{"formula": "a free-standing (101) film of 7 cation layers cut from polar orthorhombic (Pca21) ZrO2", "case": "polar axis c, bare", "xc": "HSE06 on r2SCAN+rVV10 geometries", "remark": "not checked against measurements; it may have no barrier to the lower form; only metastable; the k-mesh can miss a band edge", "E_vac − E_CBM at the positive polar face [eV]": 1.29, "calculated bandgap energy (counting any surface states) [eV]": 4.17}
{"formula": "Pbcn Hf0.5Zr0.5O2 (111) slab in vacuum (2 cation layers)", "case": "clean slab, Hf and Zr on alternating planes, indexed to a 4.9 × 5.7 × 5.2 Å bulk cell", "xc": "r2SCAN+rVV10", "remark": "not checked against measurements; it may have no barrier to the lower form; only metastable; the k-mesh can miss a band edge", "depth of the bulk conduction band minimum below the higher of the two surface vacuum levels [eV]": 2.39, "electron affinity χ of the lower-E_vac face, referenced to the bulk conduction band minimum [eV]": 2.17}